{"compound": "alpha-Ga2O3", "space_group": "R-3c", "system": "interstitial Mg, charge +2, no free-carrier scattering, 1e20 defects/cm³, 300 K, relaxation-time approximation", "method": "HSE06 (partly with r²SCAN force constants) + T-matrix and Boltzmann transport", "remark": "the same calculation in r2SCAN missed its lab check on dopants that give free carriers; the defect's scattering is probably a little low", "phonon frequency at 50% cumulative lattice thermal conductivity [THz]": 2.3, "MFP below which phonons contribute 50% of the lattice thermal conductivity [nm]": 55}
{"compound": "SiCl3 on the Ni-terminated (100) surface of δ-Ni2Si (axes b < a < c) bearing 13.4 Si atoms per nm²", "system": "lateral cell area: 1.05 nm²", "method": "optB88-vdW//rev-vdW-DF2", "remark": "the same calculation in rev-vdW-DF2 missed its lab check on clean surfaces; the surface itself rearranges", "formation energy relative to HCl(g), SiH4(g) and H2(g) [eV]": -3.63, "change in adsorbate binding energy from the clean surface (positive = weakened, negative = strengthened) [eV]": 0.41}
{"compound": "pristine W(110) surface", "system": "reaction Cu(acac)2 → Cu(acac)* + acac* (dissociative adsorption), lateral cell area of 1.13 nm²", "method": "r²SCAN+rVV10", "remark": "not checked against measurements; other bonds change too", "product energy referenced to the separated reactants [eV]": -6.90}
{"compound": "monoclinic HfO2", "system": "N(O)–Ca(Hf) complex, global-minimum configuration found for each charge state", "method": "HSE06", "remark": "not checked against measurements", "relaxation volume in charge state +2 with the Fermi level at the valence band maximum [Å³]": 10.0, "relaxation volume (charge state +2, electron reservoir at the CBM) [Å³]": 10.1}
{"compound": "monoclinic ordered Sc0.125Al0.875N", "space_group": "Cm", "system": "Sr(Sc) center, chemically ordered alloy", "method": "HSE06", "remark": "not checked against measurements", "ZPL energy for electron capture by the 0 charge state [eV]": 3.71, "relaxation energy E_rel (electron capture, initial charge 0) [eV]": 0.83, "⟨ħω⟩ (e⁻ capture, initial q = 0) [meV]": 71, "lower bound on the HR factor for electron capture at charge 0": 11.8, "classical CC-diagram barrier to nonradiative electron trapping by a defect of charge 0 [eV]": 2.47, "luminescence band maximum for radiative capture of an electron by the defect with charge 0 [eV]": 2.87}
{"compound": "MoO2I2(ads) → MoOI2(ads) + O(ads) on Mo(110) at an O precoverage of 10.7 nm⁻²", "system": "lateral cell area: 1.12 nm²", "method": "harmonic transition-state theory on optB88-vdW//rev-vdW-DF2", "remark": "the same calculation in rev-vdW-DF2 missed its lab check on clean surfaces' barriers; the layer has a lower arrangement that the search missed; the barrier may be far too high, as the path may not begin at the reactant's lowest pose; the layer rearranges into a higher form than its reference, and a lower one may exist", "log10 γ (reaction probability per gas-phase collision with the surface, no blocking by the layer, 300 °C)": 0.0}
{"compound": "gaseous chd", "system": "name: 1,3-cyclohexadiene", "method": "binary-encounter-Bethe (BEB) theory on G0W0 levels//ωB97X-D3(BJ)", "remark": "not checked against measurements", "electron collisional ionisation rate coefficient in a Maxwellian plasma with kT_e = 2 eV [m³/s]": 5.1e-16, "electron collisional ionisation rate coefficient in a Maxwellian plasma with kT_e = 3 eV [m³/s]": 3.6e-15, "electron collisional ionisation rate coefficient in a Maxwellian plasma with kT_e = 5 eV [m³/s]": 2.2e-14, "electron collisional ionisation rate coefficient in a Maxwellian plasma with kT_e = 10 eV [m³/s]": 1.1e-13}
{"compound": "Al2O3 on (0001)-oriented GaN", "system": "O atom (bonded to 3 Al at 1.79 to 1.85 Å; 2.5 Å from the defect's centre; 1.0 Å into the amorphous Al2O3 from the interface at the N face (000-1) of GaN) at an N vacancy (charge +3; 0.9 Å into the GaN from the interface at the N face (000-1) of GaN) in a stack", "method": "PBEsol ΔSCF on HSE06 geometries", "remark": "atoms' shifts narrowly missed their lab check; one small model of the interface; the glass has partly ordered", "core-level shift (CLS) of O 1s from its mean binding energy inside the pristine (defect-free) amorphous Al2O3 [eV]": 1.69, "ΔE_init(O 1s) relative to the mean binding energy inside defect-free a-Al2O3 [eV]": 2.00, "total minus initial-state O 1s BE shift, both measured from the mean line inside the amorphous Al2O3 with the defect absent [eV]": -0.31}
{"compound": "hydroxylated wurtzite ZnO(0001), with 5.6 bridging OH per nm²", "system": "ordered monolayer of the silanetriol C10H7F17O3Si (O-H* + R-Si(OH)3 → O-Si(OH)2R* + H2O, R = 1H,1H,2H,2H-perfluorodecyl), molecules packed at 2.22 per nm², 2 to a cell", "method": "optB88-vdW on rev-vdW-DF2 geometries", "remark": "not checked against measurements; the polar slab has an unscreened field; the silanes aren't cross-linked; protons moved, so the layer isn't quite the equation's product; includes a rearrangement of the surface", "energy of reaction per attached molecule starting from the unfunctionalised substrate and the gas (negative if downhill) [eV]": -2.55}
{"compound": "a regular Ge-Ge bond near the interface of nitrided GeO2 on Ge(001)", "system": "0.1 Å into the amorphous GeO2 from interface 2, at a site bonded to 3 Ge + 1 O", "method": "HSE06", "remark": "one site in one model", "total spin magnetization in charge state 0 [μB]": 0.00, "shortest distance across the site, Ge-Ge (charge state 0) [Å]": 2.42}
{"compound": "bixbyite In2O3", "system": "Zn(In)–Mg(In) complex, charge -1, spin 1/2, on the In site with 6 O at a mean 2.18 Å and the In site with 6 O at a mean 2.19 Å, about C1 symmetry, nucleus: O with 4 In at 2.15 to 2.25 Å, 2.71 Å from the atom with the most spin", "method": "r²SCAN on HSE06 geometries", "remark": "this charge is never the stable one; in a test radical the isotropic part was over 25% off the all-electron value", "isotropic part of the ¹⁷O hyperfine tensor [MHz]": -11.2, "electron–nuclear dipolar coupling constant T for ¹⁷O (A∥ = A_iso + 2T) [MHz]": -12.5}
{"compound": "atomic N adsorbed on bare ZrN(100)", "system": "coverage 0.73 per nm²", "method": "RPBE", "shortest adsorbate–surface N–Zr distance [Å]": 2.02}